When Pt on Si's site next to Sn on Si's site in diamond cubic Si (Fd-3m) (charge -1, spin 1/2, about C1 symmetry, nucleus: Si with 4 Si at 2.36 Å, 5.9 Å from the atom with the most spin, mean of 2 alike) is calculated with HSE06 (remark: sensitive to the k-mesh; rough, as it's sensitive to the k-mesh; the isotropic part lacks core polarization), the isotropic ²⁹Si hyperfine parameter A_iso is -32.4 MHz and the anisotropic ²⁹Si hyperfine constant b (A∥ = a + 2b) is -3.87 MHz.
We ran r2SCAN+rVV10 on the band of the Si-O stretch of OH bonded to Si (mixed with the bend of OH bonded to Si; motion of the slab's own bonds; 5 modes per cell) at the reacting site before the step O-H* + Hf(OEt)4 → O-Hf(OEt)3* + EtOH on α-cristobalite SiO2(101) with a single-silanol density of 4.9 nm⁻² (A_cell = 1.6 nm²) (remark: such values missed their lab check in r2SCAN+rVV10) and found that its intensity-weighted average harmonic wavenumber is 915 cm-1 and its harmonic frequency with H replaced by D is 873 cm-1.
We ran r2SCAN on an O atom (bonded to 4 In; 3.24 Å from the defect) at an O vacancy holding one H (charge +1; as H on metal; the missing O was bonded to 4 In; nearest metals In at 2.2 Å, In at 2.4 Å, In at 2.6 Å, In at 2.7 Å and Ga at 2.9 Å) in amorphous indium-gallium oxide (3:1 In:Ga) (remark: not checked against measurements; a learned potential made the glass; without the cell's charged background, about 0.2 eV higher per unit of positive charge; with the core hole its sign may differ) and found that its initial-state chemical shift of the O 1s binding energy from its mean in the defect-free film is 0.15 eV and its O 1s binding energy shift in the initial-state approximation, relative to the same atom without the defect is 0.07 eV.
We ran PBEsol on HSE06 geometries on a manganese-on-gallium substitution complexed with interstitial nitrogen in wurtzite GaN (charge 0, spin 5/2, about C1 symmetry, nucleus: N with 1 N at 1.30 Å, 2 Ga at 1.96 to 1.98 Å and 1 Mn at 2.01 Å, part of the defect, 2.01 Å from the atom with the most spin) (remark: a state with opposed spins is lower; not HSE06's ground state) and found that its isotropic hyperfine parameter A_iso of ¹⁴N is 1.11 MHz, its dipolar hyperfine coupling T of ¹⁴N (A∥ = A_iso + 2T) is 2.48 MHz, its e²Qq/h (¹⁴N) is -1.86 MHz and its N↑ − N↓ in the atom's Voronoi cell is 0.191 electrons.
We ran r2SCAN on a germanium-on-lanthanum substitution complexed with interstitial oxygen in hexagonal La2O3 (charge -1, C1 but nearly Cs symmetry, local vibrational mode: the 5th highest of 5, mostly of atoms other than the defect's O) (remark: the structure may be metastable in r2SCAN; the structure changed as it relaxed; may lie within the host's longitudinal optical band) and found that its mode kinetic energy fraction on O at 2.48 Å from the defect's O is 0.48, its fraction of the mode's kinetic energy on a nearby O atom (larger contribution of 2 such atoms) is 0.08, its mode kinetic energy fraction on the smaller contributor of 2 nearby O atoms is 0.07 and its kinetic energy distribution (KED) fraction for the O atom in the defect is 0.03.
We ran HSE06 on r2SCAN geometries on an O atom (neighbours Zn at 1.88 Å (which has 4 O), In at 2.10 Å (5 O), In at 2.14 Å (6 O); 2.38 Å from the defect) at an O vacancy with one H 3.4 Å away (charge -1; as H on metal; the missing O was bonded to 2 In, 1 Ga and 1 Zn; the metals nearest to the vacant site are In at 1.9 Å, In at 1.9 Å, In at 2.5 Å, Zn at 2.5 Å and Ga at 3.3 Å) in amorphous multicomponent oxide with In, Ga and Zn cations in a mole ratio of 3:1:1 (remark: such values missed their lab check; a learned potential made the glass; metals trap two of the electrons, and in HSE06 such forms are almost never as stable as charge +1) and found that its ¹⁷O C_Q is 5.75 MHz and its electric field gradient asymmetry parameter is 0.39.
We ran HSE06-D3(BJ)//r2SCAN+rVV10 on the etch step *Al + *OH + HF(g) + H2O(g) → *Al-F + H2O(g) + H2O(g) (HF turning OH into H2O, with H2O as the proton's relay) on hydroxylated α-Al2O3(1-102) with 4.1 μ1-OH and 4.1 μ-OH per nm² (1.22 nm² slab model) (remark: not checked against measurements; a higher saddle may lie on the way; the barrier may be largely the molecule's release from another site; the saddle covers only a later part of the step; the saddle covers only part of the step) and found that its Ea,rev (from adsorbed products) is 2.40 eV.
When AlH(CH3)Cl(ads) → Al(CH3)Cl(ads) + H(ads) on RuAl(110) with mixed Al/Ru termination is calculated with RPBE//rev-vdW-DF2, the activation energy (Ea) relative to the adsorbed reactant state is 0.03 eV and the TS energy vs. gas-phase reactant is -2.08 eV.
When the bond-breaking step HCOOH* → HCOO* + H* on oxygen-precovered ruthenium (0001), 5.9 O nm⁻² (lateral cell area: 1.02 nm²) is calculated with harmonic transition-state theory on rev-vdW-DF2 (remark: this method missed its lab check on clean surfaces' barriers; any barrier to entering the layer is left out), the log10 of the unblocked reaction probability per gas-surface encounter at 300 °C (no blocking by the layer) is 0.0.
We ran DD-r2SCAN on interstitial oxygen in HfO2 (Pca21) (net spin moment: 0 μB for charge 0, 1 μB for charge -1) (remark: a lower electronic state was found; one charge is never the lowest (negative U); from an extrapolated curve; such barriers missed their lab check, and real ones can be far lower) and found that its Eb,n (classical, CC diagram, q = 0 before capture) is 0.01 eV, its Eb (Marcus), electron capture, q = 0 is 0.00 eV and its Marcus-theory energy barrier to hole capture, initial charge -1 is 0.01 eV.
We ran ωB97M-V/SMD//B3LYP-D4 on the first intermediate in the aqueous cleavage of the Ge-O bond of Ge(OH)F2-OSiH3 (a cluster model of SiGe's oxide) by F⁻ (3 further explicit waters, etchant at 1 mol/L, associative path; at this point: adduct) and found that its Wiberg bond index of the Ge–O bond to the leaving group is 0.70, its q_IAO(central Ge) is 1.82 e and its IAO-derived partial atomic charge on the O being displaced is -0.99 e.
We ran harmonic transition-state theory on RPBE//rev-vdW-DF2 on the bond-breaking step Si2H6* → SiH3SiH2* + H* on fluorine-precovered rhodium (111), 11.9 F nm⁻² (lateral cell area: 1.01 nm²) (remark: the saddle has no imaginary mode on a rigid slab; may be too fast, as any rise to the separated fragments isn't counted; a reactant or product has no intact minimum) and found that its log10 of the unblocked reaction probability per gas-surface encounter at 300 °C (no blocking by the layer) is -10.1.
When H interstitial near the Si3N4–Si(111) interface (0.1 Å deep in the amorphous Si3N4 measured from interface #2, number of bonds: 1 to N for charge +1 e, 1 to Si for charge -1 e) is calculated with HSE06 (remark: one site in one model; this method missed its lab check; includes rebonding), the ε_vert(0→-1) − EV(Si) is 1.27 eV, the relaxation energy after the vertical transition from charge 0 to -1 is 0.60 eV and the mass-weighted atomic displacement on charge capture or emission, ΔQ (0/-1) is 3.6 amu^½ Å.
We ran r2SCAN on an In atom (bonded to 6 O; 3.60 Å from the defect) at interstitial H (charge -1; as H on metal; nearest metals In at 1.9 Å, In at 1.9 Å, In at 2.5 Å, In at 3.1 Å and In at 3.4 Å) in amorphous In-Zn oxide (In:Zn = 2:1) (remark: not checked against measurements; a learned potential made the glass; the structure isn't a minimum in HSE06; usually not the lowest form at this charge; includes a lasting rearrangement of the glass; without the cell's charged background, about 0.2 eV higher per unit of positive charge; with the core hole its sign may differ) and found that its initial-state chemical shift of the In 1s binding energy from its mean in the defect-free film is -0.45 eV and its In 1s binding energy shift in the initial-state approximation, relative to the same atom without the defect is -0.02 eV.
We ran PBEsol on the band of the rock of CH3 bonded to N (the 2nd highest in wavenumber of 4 such; one mode per cell) at the reacting site after the step SiMe3(NMe2) → SiMe3* + NMe2* on Mo(110) with a (2×1) half-layer of O in threefold hollows (A_cell = 1.1 nm²) (remark: such values missed their lab check in r2SCAN+rVV10; the product may have lower forms) and found that its harmonic wavenumber is 1117 cm-1.
We ran transition-state theory on r2SCAN+rVV10 on the ligand transfer F* + HCOOH → HCOO* + HF, which hands HCOO to a top Al atom (originally bonded to 4 F and 2 O) on amorphous AlOF (1.39 nm² cell) (remark: this method missed its lab check on barriers; a higher saddle may lie on the way; one site of one small amorphous model; other bonds change too; the barrier may be largely the molecule's release from another site; the products lie above the transition state; the starting site has a lower form) and found that its log10(k/s⁻¹) from the adsorbed state at 150 °C is -13.2, its log10(k/s⁻¹) from the adsorbed state at 250 °C is -8.2 and its log10(k/s⁻¹) from the adsorbed state at 350 °C is -4.9.